[HSE06 ΔSCF on r2SCAN geometries] zinc-blende GaAs, nearest-neighbor Te_{As}–V_{Ga} pair, charge -2, atom: As with 3 Ga at 2.42 Å, 2.2 Å from the defect (remark: such values missed their lab check; one k-point can split like atoms by about 0.3 eV): As 3d core-level shift relative to the perfect crystal = -1.16 eV
[HSE06 ΔSCF on r2SCAN geometries] cubic BAs [F-43m], C on As's site next to interstitial H, charge 0, atom: As with 4 B at 2.04 to 2.08 Å, 2.7 Å from the defect (remark: such values missed their lab check; one k-point can split like atoms by about 0.3 eV): As 3d core-level shift relative to the perfect crystal = 0.16 eV
[PBEsol ΔSCF on HSE06 geometries] Al2O3 on the As-terminated GaAs(001) surface, As atom (bonded to 2 Ga at 2.39 to 2.48 Å and 1 Al at 2.56 Å; 4.8 Å from the defect's centre; 0.7 Å into the GaAs from the interface) at an As dangling bond (backed by two Ga and one Al) (charge -1; 0.7 Å into the GaAs from the interface) in a stack (remark: atoms' shifts narrowly missed their lab check; one small model of the interface): As 3d CLS vs. the mean BE in the defect-free GaAs interior = -0.85 eV, initial-state contribution to the As 3d core-level shift relative to the mean line position inside defect-free GaAs = -0.87 eV, core-hole screening term in the arsenic 3d photoemission shift from the mean line inside the GaAs before the defect is introduced = 0.02 eV